We ran GGA-PBE on ZrTiTa2Si3Ge in Pm (1 + 1 superlattice) and found that its mean distance from Ti to its 11 nearest neighbours is 2.853 Å and its mean distance from Zr to its 11 nearest neighbours is 2.903 Å.